With HSE12, we obtain for Ir₃Rh₂Cu₂ (Imm2, no. 44) a calculated band gap of 0.0 eV.
Calculations on LaAu₂ZnGa(100) surface (I4̄m2, no. 119) (4.3 Å slab) with r2SCAN meta-GGA yield a density of states N(E) averaged over approximately E_F ± 0.2 eV of 1.168 states/eV per atom.